When the reaction Ru(tmm)(CO)3* → Ru(CO)3* + tmm* on Ru(10-15) precovered with 8.9 O per nm² (1.69 nm² cell, tmm: trimethylenemethane) is calculated with harmonic transition-state theory on optB88-vdW//rev-vdW-DF2 (remark: the same calculation in rev-vdW-DF2 missed its lab check on clean surfaces' barriers; the layer rearranges into a higher form than its reference, and a lower one may exist; an adsorbed state may be short-lived; the layer has a lower arrangement that the search missed; the search may have missed a lower arrangement of the layer; may be too fast, as any rise to the separated fragments isn't counted), the log10 of the rate constant of the forward reaction in s⁻¹ at 200 °C is 3.2, the log10 of the rate constant of the forward reaction in s⁻¹ at 300 °C is 5.1 and the log10 of the rate constant of the forward reaction in s⁻¹ at 400 °C is 6.5.